Compound, System, Functional, Remark, Enthalpy relative to AbA BcB stacking [meV per unit cell], Vertical separation between the closest atomic planes of neighboring layers [Å]
AbA AbA-stacked bilayer of WSSe (Se-W-S from the bottom) over WSSe (S-W-Se from the bottom), "under a vertical pressure of 1 GPa, sites lettered from the bottom, anions in capitals", rev-vdW-DF2, not checked against measurements; sensitive to the choice of valence shells, 96.89, 3.664
a bilayer of MoSSe (Se-Mo-S from the bottom) on MoSSe (S-Mo-Se from the bottom) in AbA AbA stacking, "under a vertical pressure of 1 GPa, sites lettered from the bottom, anions in capitals", rev-vdW-DF2, not checked against measurements; sensitive to the choice of valence shells, 100.29, 3.659